Computed values

With DFT (r2SCAN), we obtain for RbNaTl4 (space group P6/mmm) a volume of 34.4 Å³ per atom.
With DFT (r2SCAN), we obtain for Be2YCsF8 (space group R32, rhombohedral) a mean Bader basin volume (Cs) of 37.1 Å³, a mean Bader basin volume (Y) of 12.9 Å³, a mean Bader basin volume (Be) of 1.3 Å³ and a mean Bader basin volume (F) of 16.8 Å³.
With DFT (r2SCAN), we obtain for Ti2Pd4Pt (space group C2/m) a mean interband ε2 from 800 to 2500 nm of 35.
With r2SCAN+U, we obtain for PaCoAgO4 (space group Imma, orthorhombic) a mean spins with what they induce (Co) of 3 μB.
With DFT (r2SCAN), we obtain for CoFeMnV (space group F-43m, cubic) an electrons per atom (filled shells, Co 3d) of 7.8 and a band centre from the Fermi level (filled shells, Co 3d) of -2.38 eV.
Calculations on SnCuPdNi (space group I-4m2, tetragonal) with DFT (r2SCAN) yield a nearest neighbours (Ni–Cu) of 2.69 Å, a nearest neighbours (Ni–Sn) of 2.69 Å and a nearest neighbours (Pd–Cu) of 2.69 Å.
With r2SCAN+rVV10, we obtain for KCeS2 (space group R-3m) an electron density of states mass of 3.0 m_e, an effective density of conduction states at 300 K of 1.3e+20 per cm³, a distance to the next conduction band of its spin of 0.02 eV, a distance to the conduction bottom of the other spin of 0.17 eV, a hole mass of 32 m_e and a hole density of states mass of 21 m_e.
With DFT (r2SCAN), we obtain for FeSi4As4 (space group P1, triclinic) an elastic constant (C44) of 78.7 GPa, an elastic constant (C55) of 99.4 GPa, an elastic constant (C66) of 95.6 GPa, an elastic constant (C14) of -5.4 GPa, an elastic constant (C15) of 2.7 GPa and an elastic constant (C16) of 4.7 GPa.
With DFT (r2SCAN), we obtain for Zn2ScY (space group P4/mmm, tetragonal) a unscreened plasma energy of free electrons of 3.93 eV, a least unscreened plasma energy over polarisations of 2.77 eV, a lowest plasmon of 13.00 eV, a sunlight absorbed by an opaque piece of 48 %, a daylight through a 10 nm film of 28 % and a width of hyperbolic range of 0.00 eV.
With DFT (r2SCAN), we obtain for Ga3IrScY2Ge2 (space group Amm2, orthorhombic) a states at Fermi level with spin-orbit coupling of 0.24 per eV per atom.
Calculations on PaRb2CsO4 (space group C2/m, monoclinic) with DFT (r2SCAN) yield an elastic constant (C11) of 63.0 GPa, an elastic constant (C12) of 19.4 GPa, an elastic constant (C13) of 17.5 GPa, an elastic constant (C22) of 145 GPa, an elastic constant (C23) of 18.9 GPa and an elastic constant (C33) of 66.6 GPa.
Calculations on beta-calcium chromite with r2SCAN+U yield an electron mass (along b) of 5.0 m_e and an electron mass (along a) of 11 m_e.
Calculations on La2AuGe (space group P21/m) with DFT (r2SCAN) yield a mean Bader charge (La) of 1.45 e, a mean Bader charge (Au) of -1.42 e and a mean Bader charge (Ge) of -1.49 e.
Calculations on Tl3Sr2USe6 (space group C2/m) with r2SCAN+rVV10 yield an elastic constant (C44) of 23.2 GPa, an elastic constant (C55) of 25.0 GPa, an elastic constant (C66) of 20.1 GPa, an elastic constant (C15) of -8.4 GPa, an elastic constant (C25) of 9.1 GPa and an elastic constant (C35) of 1.0 GPa.
Calculations on AuPdBa (space group P-6m2, hexagonal) with DFT (r2SCAN) yield a wavelength (dip in reflectance) of 580 nm and a reflectance (dip in reflectance) of 36 %.
With DFT (r2SCAN), we obtain for LaNiP (space group I41md) a nearest neighbours (Ni–P) of 2.32 Å and a nearest neighbours (La–Ni) of 3.03 Å.
With DFT (r2SCAN), we obtain for Zr3La4O12 (space group P-1, triclinic) a hole mass (at 7° from [1−10]) of 2.0 m_e and a hole mass (at 7° from [110]) of 34 m_e.
With r2SCAN+rVV10, we obtain for Sr(OH)I·4H2O (space group P-1) a hole mass (at 15° from the normal to the ac plane) of 0.74 m_e and a hole mass (at 15° from a) of 8.5 m_e.
With DFT (r2SCAN), we obtain for Zn3MgBa3 (space group Cmcm, orthorhombic) a states at the Fermi level per eV per atom of its element (Ba 5d) of 1.00 and a states at the Fermi level per eV per atom of its element (Zn 3d) of 0.005.
With r2SCAN+rVV10, we obtain for ordered InSb0.25As0.75 (space group P-43m, cubic) a band centre from the Fermi level (filled shells, Sb 5p) of -2.34 eV, an electrons per atom (filled shells, As 4s) of 1.5, a band centre from the Fermi level (filled shells, As 4s) of -10.74 eV, an electrons per atom (filled shells, As 4p) of 3.7 and a band centre from the Fermi level (filled shells, As 4p) of -2.67 eV.
With DFT (r2SCAN), we obtain for AlScSi (space group Cmcm, orthorhombic) a mean interband ε2 from 800 to 2500 nm of 27.
With r2SCAN+U shifted to the HSE06 gap, we obtain for MnCaAs2O7 (space group P21/c, monoclinic) a refractive index at long wavelengths of 1.74, an electronic permittivity of 3.02, a refractive index at 589 nm of 1.76, a birefringence at long wavelengths of 0.047, a birefringence at 589 nm of 0.050 and a Abbe number of 42.
Calculations on Cu3Pt2Pd2 (space group C2/m, monoclinic) with DFT (r2SCAN) yield a volume of 13.6 Å³ per atom.
Calculations on Cs2RbI3 (space group P-3m1) with r2SCAN + spin-orbit coupling yield a valence spin splitting of 0.00 meV, a valence spin splitting coefficient α of 0.00 eV Å, a conduction spin splitting of 0.00 meV and a conduction spin splitting coefficient α of 0.00 eV Å.